Sc6CoRu5 (space group Immm)
functional: DFT-r2SCAN
bulk elastic modulus: 137 GPa

Mg2ZnTe3 (space group Cc)
functional: r2SCAN+rVV10
D_calc: 4.35 g/cm³
energy relative to competing phases: 14 meV per atom
E_coh: 2.97 eV/atom

Cu6Zn3Sn3Se4S8 (space group Cm)
functional: the study of doping limits (r2SCAN, against HSE06's band edges)
CBM energy minus n-type Fermi-level pinning energy: 0.39 eV
Fermi-level limit for hole doping, measured upward from the top of the valence band: 0.07 eV

LaSbO3 (space group No. 11)
functional: DFT-r2SCAN
net magnetic moment μ: 0.00 μB per atom

GeTe3 (space group Pmm2)
functional: r2SCAN+rVV10
atomic volume: 30.1 Å³/atom

CaAcIn (space group P63/mmc), (0001) surface
functional: DFT-PBEsol
surface energy σ: 0.83 J/m^2

CaSb4Te7 (space group No. 164)
functional: optB86b-vdW
atomic volume: 32.7 Å³/atom

Mn4Co5Ga (space group No. 123)
functional: r2SCAN+rVV10
modulus of rigidity: 116 GPa
Young's modulus E: 291 GPa

Zn8In8SbP7S8 (space group No. 1)
functional: DFT-HSE06
net magnetic moment μ: 0.00 μB per atom

GaGeSbO6 (space group No. 102)
functional: DFT-HSE06
computed band gap: 3.35 eV

Ta2Co (space group No. 140)
functional: DFT-r2SCAN
formation energy from the elements: -0.18 eV/atom

RhPt4 (space group No. 87)
functional: DFT-r2SCAN
highest magnetic moment on any atom: 1.01 μ_B
magnetization: 0.37 T
absolute value of the spin polarization at E_F: 6 %
energy of the lowest non-ferromagnetic order relative to the ferromagnetic state: 46 meV per magnetic atom

NaMg30AlO32 (space group No. 123)
functional: DFT-r2SCAN
D_calc: 3.60 g/cm³
energy relative to competing phases: 13 meV per atom
E_coh: 5.25 eV/atom

Cs2Te2 (space group Pbam)
functional: DFT-r2SCAN
net magnetic moment μ: 0.00 μB per atom

tetragonal Cr2B
functional: DFT-PBEsol
D_calc: 6.96 g/cm³
energy relative to competing phases: -6 meV per atom
electronic density of states at the Fermi level N(E_F): 0.85 per eV per atom
experiment: density 6.53 g/cm³ (tetragonal)

TlYTe4 (space group No. 125)
functional: DFT-HSE06
computed direct band gap: 1.61 eV
computed band gap in the presence of spin-orbit coupling: 0.45 eV

La3Mg7In4 (space group C2/m)
functional: r2SCAN+rVV10
formation energy from the elements: -0.39 eV/atom

stannite Cu2MgSnSe4
functional: the study of doping limits (r2SCAN+rVV10, against HSE06's band edges)
Fermi-level limit for hole doping, measured upward from the top of the valence band: 0.12 eV
CBM energy minus n-type Fermi-level pinning energy: 0.364 eV

Sr24Hf6O35Se (space group No. 1)
functional: DFT-r2SCAN
D_calc: 5.97 g/cm³
energy relative to competing phases: 101 meV per atom
E_coh: 5.94 eV/atom

Sc6Ni16Si7 G-phase
functional: DFT-r2SCAN
D_calc: 6.38 g/cm³
E_coh: 5.29 eV/atom
electronic density of states at the Fermi level N(E_F): 0.657 per eV per atom

Mn3Al2Ge (space group Cmmm)
functional: DFT-r2SCAN
formation energy from the elements: -0.25 eV/atom

ordered MgTe0.8Se0.2 (space group No. 82)
functional: DFT-HSE06
computed band gap: 3.28 eV

Rb2LiPO4 (space group Cmc21), interstitial H
functional: the study of a defect in HSE06 (with r2SCAN's lattice and size correction)
HSE06 donor charge transition level below the conduction band minimum: 2.28 eV
defect acceptor charge transition level (CTL) relative to E_V from the HSE06 hybrid functional: 4.07 eV
HSE06-calculated depth ΔE of the deepest defect level from the closer of E_c and E_v: 2.28 eV
HSE06 defect formation energy of interstitial hydrogen in the +1 charge state (Fermi level at the VBM, H2 gas reservoir): -1.29 eV

HgGaSbTe (space group No. 31)
functional: DFT-HSE06
computed direct band gap: 0.40 eV
computed band gap in the presence of spin-orbit coupling: 0.18 eV

Ba3Ru2O7 (space group No. 139)
functional: r2SCAN, for its lowest face
surface energy: 0.44 J/m^2
electron work function: 1.63 eV

BaYCuS3 (space group No. 63)
functional: DFT-HSE06
computed band gap: 2.11 eV

Ti4BN2 (space group No. 63), dilute Cu impurity
functional: DFT-r2SCAN
solution energy of Cu: 0.30 eV
enthalpy of solution of Cu at saturation: 0.33 eV
relaxation volume of the Cu solute: 7.2 Å^3
solution enthalpy difference (at saturation minus from the element): 0.02 eV

scheelite-type PbWO4 (space group I41/a)
functional: DFT-HSE06
computed direct band gap: 4.54 eV
experiment: band gap 3.9 eV (scheelite)

InHf3N2 (space group No. 194)
functional: DFT (LDA)
bulk elastic modulus: 197 GPa

K2BaNb2O7 (space group No. 139)
functional: r2SCAN+rVV10
formation energy from the elements: -2.94 eV/atom

Cd3Zn2Se4S (space group No. 44)
functional: r2SCAN+rVV10
bulk elastic modulus: 61 GPa

Sc5Si4 (space group Pnma), (101) surface
functional: DFT-r2SCAN
surface energy σ: 1.41 J/m^2